r2SCAN+rVV10 predicts that LiSeH·H2O (C2/m, #12) has an average QTAIM atomic volume of Li of 3.7 Å^3, an average QTAIM atomic volume of O of 20.7 Å^3, an average QTAIM atomic volume of H of 4.0 Å^3 and an average QTAIM atomic volume of Se of 38.9 Å^3.